DFT results

WSeTe in Cmc21 by PET-OMAD-S (machine-learned potential) (remark: doubtful: it includes the strain energy of another functional's geometry) → total-energy difference E − E(ordered Pnnm) 16.47 meV/atom